Computed values

Q: What does r2SCAN+rVV10 give for the reaction SiHCl3(g) → SiCl3* + H* (dissociative adsorption) at neighbouring atoms of two dimers in one row (bare Si and bare Si) on Si(001)-(2×1):H surface, apart from the reacting sites (lateral cell area of 2.36 nm²)?
A: The d(Si–Si) at the TS (bond formed) is 3.05 Å, the transition-state interatomic distance of the H–Si bond made in the reaction is 2.17 Å, the transition-state interatomic distance of the Si–H bond broken in the reaction is 1.52 Å and the lower-bound estimate of the transition structure's imaginary frequency is 314 cm^-1.